α-LiFeO2-type lithium indium oxide, (100) slab, film thickness 4.3 Å
functional: DFT (PBE)
VBM depth below vacuum: 5.55 eV

AlVC₂ (R3m, no. 160), (112̄0) slab, film thickness 9.8 Å
functional: r2SCAN meta-GGA
VBM depth below vacuum: 4.68 eV

Sn₂CGe (R3m, no. 160), (112̄0) slab, film thickness 7.8 Å
functional: DFT (PBEsol)
VBM depth below vacuum: 4.29 eV

In6TeS5, sheet
functional: DFT (PBEsol)
remark: doubtful
VBM depth below vacuum: 5.82 eV

ZrGeTe₄ (Cmc2₁, no. 36), (110) slab, film thickness 3.9 Å
functional: DFT (PBE)
VBM depth below vacuum: 5.03 eV

chalcopyrite silver gallium selenide, (110) slab, film thickness 4.2 Å
functional: DFT (PBEsol)
VBM depth below vacuum: 6.01 eV

B4N3P (R-3m), sheet, 5 layers
functional: HSE06@PBE
remark: doubtful
VBM depth below vacuum: 6.52 eV

CdHgSSe (P3m1, no. 156), (112̄0) slab, film thickness 6.5 Å
functional: HSEsol
VBM depth below vacuum: 6.42 eV

γ-triphosphorus pentanitride (Imm2, no. 44), (100) slab, film thickness 3.9 Å
functional: r2SCAN meta-GGA
VBM depth below vacuum: 5.12 eV

AgAlTe2 (I-42d), (110) surface, 13.2 Å film
functional: HSE06@PBE
VBM depth below vacuum: 5.80 eV

SnGePCl (Pmn2₁, no. 31), two-dimensional (2D) nanosheet, thickness 1 layer
functional: r2SCAN+rVV10
VBM depth below vacuum: 5.76 eV

2H-WTe2 (P63/mmc), sheet, 3 layers
functional: HSE06@PBE
VBM depth below vacuum: 4.74 eV

PbSe (Cmcm), sheet, 4 layers
functional: PBE0@PBE
VBM depth below vacuum: 5.11 eV

CaPbS₂ (R3̄m, no. 166), (112̄0) slab, film thickness 6.1 Å
functional: DFT (PBEsol)
VBM depth below vacuum: 3.91 eV

ScGaN₂ (Pmmn, no. 59), (010) slab, film thickness 4.5 Å
functional: DFT (PBE)
VBM depth below vacuum: 4.07 eV

cesium cadmium bromide (P6₃/mmc, no. 194), (101̄0) slab, film thickness 6.6 Å
functional: DFT (PBEsol)
VBM depth below vacuum: 5.73 eV